DFT results

formula & space group & case & theory & remark & result & measured \\
\hline
CoPt$_{2}$RuSi$_{4}$ & #6 & - & SevenNet-0 (machine-learned potential) & - & G$_{VRH}$ 44.53 GPa; E$_{VRH}$ 121.5 GPa; ν$_{H}$ 0.364; polycrystalline P-wave velocity 4.606 km/s; isotropic aggregate V$_{S}$ 2.127 km/s; elastic Debye temperature θ$_{D}$ 296.2 K & - \\
Ba$_{2}$ZrTiO$_{6}$ & #123 & -0.8% biaxial strain parallel to (110) & SevenNet-0+D3(BJ) (machine-learned potential) & - & E(ε) − E(0) 1.901 meV per atom; average in-plane stress (tensile positive) -2.768 GPa & - \\
H$_{2}$ZnO$_{2}$ & - & two-dimensional crystal, +2% equibiaxial in-plane strain & GGA-PBEsol & - & thickness excluding van der Waals radii 3.937 Å; shortest Zn nearest-neighbour distance 2.121 Å; maximum first-shell bond length around zinc 2.121 Å & - \\
RbKAs$_{2}$F$_{12}$ & #2 & +0.8% biaxial strain parallel to (001) & HSE06@PBE & - & calculated E$_{g}$ 7.77 eV & - \\
ZnAl & #227 & in the unit cell of LiAl & rSCAN & doubtful & density of electronic states g(E) within roughly 0.2 eV on either side of the Fermi level 0.343 states/eV per atom & - \\
CoAuCu & #156 & at a pressure of 10 GPa & GGA-PBEsol & - & volume per atom 12.7 Å³ per atom & - \\
ZnSnO$_{2}$ & #99 & - & MACE-MPA-0+D3(BJ) (machine-learned potential) & doubtful: it relaxed to a cell whose proportions differ from the given one's by over 8% & lowest zone-centre optic mode frequency (negative when imaginary) 138.9 cm-1 & - \\
InScO$_{3}$ & #155 & - & WC & - & effective mass of electrons 0.34 m_0 & - \\
LuV$_{3}$O$_{9}$ & #11 & - & r²SCAN & - & maximum atom-resolved spin moment 0.000 Bohr magnetons & - \\
C & #166 & +0.8% biaxial strain parallel to (0001) & rev-vdW-DF2 & - & calculated E$_{g}$ 0.00 eV & unstrained C (diamond, Fd-3m): band gap 5.5 eV (298 K) \\
Li$_{3}$Zr$_{2}$Ir$_{3}$B & #160 & -2.25% [0001] uniaxial strain & GGA-PBEsol & - & unit cell dimension a 5.721 Å; cell length c 12.97 Å; crystal density 10.71 g/cm3; nearest-neighbor distance averaged over all atoms 2.212 Å; shortest Zr nearest-neighbour distance 2.539 Å; maximum first-shell bond length around zirconium 2.904 Å & - \\
TiTaSiGe & #8 & sheared by +5.4% between the [001] and [010] axes & GGA-PBE & - & nearest-neighbor distance averaged over all atoms 2.586 Å; shortest Si nearest-neighbour distance 2.548 Å; maximum first-shell bond length around silicon 2.871 Å & - \\
NbSiC2 & P3m1 & - & PET-OMAD-S (machine-learned potential) & - & formation energy from the elements 0.04 eV/atom & - \\
Cu$_{3}$NbSe$_{2}$S$_{2}$ & #35 & - & GGA-PBEsol & - & formation energy from the elements -0.56 eV/atom & - \\
SmLaRh$_{2}$Pt$_{2}$ & #44 & - & r²SCAN & doubtful: it includes the strain energy of another functional's geometry & formation energy from the elements -0.93 eV/atom & - \\
TaWCN & P3m1 & - & r²SCAN & - & volume per atom 10.7 Å³ per atom & - \\